Compound & Symmetry & Method & Theoretical E_g^dir [eV] & Theoretical band gap with SOC [eV] \\
\hline
CrTa2O5N & C2/m & HSE & 3.21 & 3.14 \\